DFT (r2SCAN) predicts that Zr5TiPt4Ni2 [Pm] has a formation energy from the elements of -0.92 eV/atom.
r2SCAN+rVV10 predicts that WCr2 [P63/mmc] has a formation energy from the elements of 0.27 eV/atom.